First-principles data

formula  case  method  result  experiment
tausonite (TiSrO3)  at p = 4.5 GPa  PBEsol  lattice constant a 3.866 Å; volumetric mass density 5.273 g/cc; mean nearest-neighbour (NN) spacing 2.093 Å; shortest bond length from Ti to its first coordination sphere 1.933 Å; longest Ti–neighbour distance in the first coordination sphere 1.933 Å; change in cell volume -2.282 %  TiSrO3 (Pm-3m) at ambient pressure: density 5.1 g/cm³ (synthetic, specific gravity); TiSrO3 (cubic perovskite, Pm-3m) at ambient pressure: a = 3.904 Å
Zr2TiS6  freestanding sheet, in-plane uniaxial ε = +2.4%, ⊥ shortest lattice translation  PBEsol  lattice constant a 3.540 Å; b-axis length 18.88 Å; mean nearest-neighbour (NN) spacing 2.482 Å; vertical height h between the lowest and highest atoms 2.920 Å; shortest bond length from S to its first coordination sphere 2.435 Å; longest S–neighbour distance in the first coordination sphere 2.588 Å  -